Calculated properties

compound & case & method & q$_{Hirshfeld}$ (first reactant fragment) [e] \\
\hline
entrance-channel complex of the gas-phase Ni(CO)$_3$ + HI → NiHI(CO)$_3$ oxidative addition & singlet & ωB97X-V & -0.18 \\